Computed values

When the F_Ir–O_Ir defect pair, with both F and O off-center, in iridium (Ir) [Fm-3m, No. 225] (108-site supercell) is calculated with r2SCAN (remark: the two sharing one site, which wasn't tried, may be lower), the distance between the fluorine and oxygen atoms in the most energetically favorable arrangement found is 2.28 Å.
When Al(CH3CH(CH2)CH3)2Cl* → Al(CH3CH(CH2)CH3)Cl* + CH3CH(CH2)CH3* on the Al/Ru-terminated RuAl(110) surface is calculated with RPBE//rev-vdW-DF2, the reaction barrier measured from the adsorbed reactant is 0.18 eV and the transition-state energy referenced to the vapor-phase reactant is -0.35 eV.
We ran r2SCAN+rVV10 on rocksalt-structured GaN with 16.7% of its cation sites taken by Ca and 8.33% by Nb (stress-free, one quasi-random Ga36Ca8Nb4N48 cell) and found that its average AIM (Bader) charge of Ga is 1.65 e, its average AIM (Bader) charge of Nb is 2.44 e, its average AIM (Bader) charge of Ca is 1.47 e and its average AIM (Bader) charge of N is -1.69 e.
When a vacancy–C defect pair (Vac(O)–C(O)) in beta-gallium oxide [C2/m, No. 12] (on the O site with 3 Ga neighbours at a mean 1.91 Å and the O site with 4 Ga neighbours at a mean 2.01 Å, net spin 0 μB at charge +2 and 1 μB at charge +1, in a metastable form at charge +2) is calculated with HISS (remark: one charge is never the lowest (negative U); such values missed their lab check), the vertical optical emission energy, conduction band to defect, charge +2 before capture is 1.95 eV and the vertical defect-to-conduction-band transition energy, initial charge +1 is 3.99 eV.